cubic lanthanum sesquioxide [Ia-3, cubic], Ge_La center, 8a site, CN = 6 (O), d_avg = 2.45 Å
functional: HSE
minimum Ge–O interatomic distance in charge state +1: 1.78 Å
Δr(Ge) from the lattice site, q = +1: 0.68 Å
minimum Ge–O interatomic distance in charge state -1: 1.96 Å
Δr(Ge) from the lattice site, q = -1: 0.57 Å

ordered Hf0.5Zr0.5O2 [Cmmm, orthorhombic], Ge_Zr center
functional: HSE
minimum Ge–O interatomic distance in charge state +2: 1.80 Å
Δr(Ge) from the lattice site, q = +2: 0.32 Å
minimum Ge–O interatomic distance in charge state +1: 1.87 Å
Δr(Ge) from the lattice site, q = +1: 0.16 Å
minimum Ge–O interatomic distance in charge state -2: 2.16 Å
Δr(Ge) from the lattice site, q = -2: 0.04 Å

cubic strontium titanium trioxide [Pm-3m, cubic], Ge_Sr center
functional: DD-RSH-CAM
minimum Ge–O interatomic distance in charge state +2: 1.81 Å
Δr(Ge) from the lattice site, q = +2: 1.21 Å
minimum Ge–O interatomic distance in charge state 0: 1.98 Å
Δr(Ge) from the lattice site, q = 0: 0.79 Å

tetragonal barium metatitanate, Ge_Ti center
functional: HSE
remark: the perfect host is probably unstable at 0 K; this charge state isn't settled
minimum Ge–O interatomic distance in charge state +2: 1.76 Å
Δr(Ge) from the lattice site, q = +2: 0.44 Å
minimum Ge–O interatomic distance in charge state +1: 1.81 Å
Δr(Ge) from the lattice site, q = +1: 0.23 Å
minimum Ge–O interatomic distance in charge state 0: 1.84 Å
Δr(Ge) from the lattice site, q = 0: 0.03 Å

wurtzite zinc monoxide, Ge_Zn center
functional: HSE
minimum Ge–O interatomic distance in charge state +2: 1.77 Å
Δr(Ge) from the lattice site, q = +2: 0.01 Å

rutile (titanium(IV) oxide), Ge_Ti center
functional: HSE
minimum Ge–O interatomic distance in charge state +2: 1.79 Å
Δr(Ge) from the lattice site, q = +2: 0.28 Å
minimum Ge–O interatomic distance in charge state 0: 1.89 Å
Δr(Ge) from the lattice site, q = 0: 0.00 Å

bixbyite diindium trioxide [Ia-3, cubic], Ge_In center, 8a site, CN = 6 (O), d_avg = 2.18 Å
functional: DD-RSH-CAM
minimum Ge–O interatomic distance in charge state +1: 1.95 Å
Δr(Ge) from the lattice site, q = +1: 0.00 Å

monoclinic zirconium(IV) oxide, Ge_Zr center
functional: r²SCAN
minimum Ge–O interatomic distance in charge state +2: 1.85 Å
Δr(Ge) from the lattice site, q = +2: 0.44 Å
minimum Ge–O interatomic distance in charge state 0: 1.87 Å
Δr(Ge) from the lattice site, q = 0: 0.22 Å
minimum Ge–O interatomic distance in charge state -2: 1.93 Å
Δr(Ge) from the lattice site, q = -2: 0.28 Å

ordered PbZr0.5Ti0.5O3 [R3m, rhombohedral], Ge_Ti center
functional: DD-RSH-CAM
remark: this charge state isn't settled
minimum Ge–O interatomic distance in charge state +2: 1.76 Å
Δr(Ge) from the lattice site, q = +2: 0.50 Å
minimum Ge–O interatomic distance in charge state 0: 1.87 Å
Δr(Ge) from the lattice site, q = 0: 0.09 Å
minimum Ge–O interatomic distance in charge state -2: 1.87 Å
Δr(Ge) from the lattice site, q = -2: 0.41 Å

tetragonal lead(II) titanate [P4mm, tetragonal], Ge_Pb center
functional: HSE
minimum Ge–O interatomic distance in charge state +2: 1.78 Å
Δr(Ge) from the lattice site, q = +2: 1.36 Å
minimum Ge–O interatomic distance in charge state 0: 2.09 Å
Δr(Ge) from the lattice site, q = 0: 0.47 Å

IGZO (ZnInGaO4) [R3m, rhombohedral], Ge_Ga center
functional: DD-RSH-CAM
minimum Ge–O interatomic distance in charge state +1: 1.82 Å
Δr(Ge) from the lattice site, q = +1: 0.00 Å